- NaCl-type YbSe: SCAN K_0 59 GPa [measured: bulk modulus = 61 GPa]
- rock-salt AgBr (Fm-3m): SCAN K_0 47 GPa [measured: bulk modulus = 40.6 GPa (rock salt, 298 K, adiabatic, ultrasonic pulse)]